Calculations on Pt1 Sr2 Zn3 (space group Fmmm, #69) with DFT-r2SCAN yield an elastic stiffness C44 of 16.7 GPa, an elastic stiffness C55 of 18.8 GPa and an elastic stiffness C66 of 17.1 GPa.
Calculations on C$_{13}$H$_{14}$N$_2$O$_3$S (space group P$\bar{1}$, #2) with r2SCAN+rVV10 yield an elastic stiffness C45 of -0.4 GPa, an elastic stiffness C46 of 0.7 GPa and an elastic stiffness C56 of 3.4 GPa.
With DFT-r2SCAN, we obtain for Co3 Ge1 Ti2 (space group P6$_3$/mmc, #194) an elastic stiffness C11 of 286 GPa, an elastic stiffness C12 of 196 GPa, an elastic stiffness C13 of 119 GPa, an elastic stiffness C33 of 288 GPa and an elastic stiffness C44 of 29.1 GPa.
With DFT-r2SCAN, we obtain for LaHg2 (space group P6/mmm) an elastic stiffness C11 of 125 GPa, an elastic stiffness C12 of 49.8 GPa, an elastic stiffness C13 of 43.5 GPa, an elastic stiffness C33 of 51.7 GPa and an elastic stiffness C44 of 20.4 GPa.
With DFT-r2SCAN, we obtain for P1 Sb2 Ti6 (space group P$\bar{6}$2m, #189) an elastic stiffness C11 of 212 GPa, an elastic stiffness C12 of 105 GPa, an elastic stiffness C13 of 91.3 GPa, an elastic stiffness C33 of 185 GPa and an elastic stiffness C44 of 75.1 GPa.
Calculations on Cd2 Cu1 Ga1 Te4 (space group I$\bar{4}$2m, #121) with r2SCAN+rVV10 yield an elastic stiffness C11 of 63.3 GPa, an elastic stiffness C12 of 40.5 GPa, an elastic stiffness C13 of 41.5 GPa, an elastic stiffness C33 of 67.8 GPa, an elastic stiffness C44 of 24.8 GPa and an elastic stiffness C66 of 26.7 GPa.
Calculations on Au5 In1 La1 (space group I$\bar{4}$m2, #119) with DFT-r2SCAN yield an elastic stiffness C11 of 153 GPa, an elastic stiffness C12 of 97.3 GPa, an elastic stiffness C13 of 83.4 GPa, an elastic stiffness C33 of 190 GPa, an elastic stiffness C44 of 17.7 GPa and an elastic stiffness C66 of 30.5 GPa.
With r2SCAN+rVV10, we obtain for Br10 Co1 Sc6 (space group P$\bar{1}$, #2) an elastic stiffness C24 of -2.6 GPa, an elastic stiffness C25 of -1.4 GPa, an elastic stiffness C26 of -4.7 GPa, an elastic stiffness C34 of -6.9 GPa, an elastic stiffness C35 of -4.8 GPa and an elastic stiffness C36 of -0.8 GPa.
Calculations on Si1 V1 Zr1 (space group P4/nmm, #129) with DFT-r2SCAN yield an elastic stiffness C11 of 205 GPa, an elastic stiffness C12 of 172 GPa, an elastic stiffness C13 of 78.6 GPa, an elastic stiffness C33 of 328 GPa, an elastic stiffness C44 of 110 GPa and an elastic stiffness C66 of 157 GPa.
Calculations on In1 La2 Zn2 (space group Cmmm, #65) with DFT-r2SCAN yield an elastic stiffness C11 of 94.6 GPa, an elastic stiffness C12 of 38.9 GPa, an elastic stiffness C13 of 50.9 GPa, an elastic stiffness C22 of 66.6 GPa, an elastic stiffness C23 of 38.2 GPa and an elastic stiffness C33 of 62.2 GPa.
Calculations on C11H10Cl2CuIN2S2 (space group P-1) with r2SCAN+rVV10 yield an elastic stiffness C44 of 4.4 GPa, an elastic stiffness C55 of 5.0 GPa, an elastic stiffness C66 of 6.8 GPa, an elastic stiffness C14 of -0.9 GPa, an elastic stiffness C15 of -1.3 GPa and an elastic stiffness C16 of 2.3 GPa.
Calculations on Ag1 Mg1 Pd1 Pt1 (space group Pmmm, #47) with DFT-r2SCAN yield an elastic stiffness C44 of 71.5 GPa, an elastic stiffness C55 of 77.0 GPa and an elastic stiffness C66 of 83.2 GPa.